Calculated properties

Task: estimate the r2SCAN meta-GGA result for hexagonal Al3Be2Y (P6/mmm).
Answer: atomic volume 15.8 Å^3/atom

Q: What does r2SCAN+rVV10 give for orthorhombic PbSbO2Br (Cmcm)?
A: The atomic volume is 19.6 Å^3/atom.

Task: estimate the r2SCAN meta-GGA result for TlCuTa2Se4 (R3m).
Answer: atomic volume 21.1 Å^3/atom

Task: estimate the r2SCAN meta-GGA result for rhombohedral Pb6TlS7 (R-3).
Answer: atomic volume 26.6 Å^3/atom

Q: What does r2SCAN meta-GGA give for Ca4Pd7Ge6 (Im-3m)?
A: The atomic volume is 18.4 Å^3/atom.

Task: estimate the r2SCAN+rVV10 result for monoclinic RbH2I2Br (Cm).
Answer: atomic volume 32.5 Å^3/atom

Task: estimate the r2SCAN meta-GGA result for beta-Ni2ThP2.
Answer: atomic volume 15.1 Å^3/atom

Task: estimate the r2SCAN+rVV10 result for orthorhombic K3PO2S2 (Cmc2_1).
Answer: atomic volume 23.1 Å^3/atom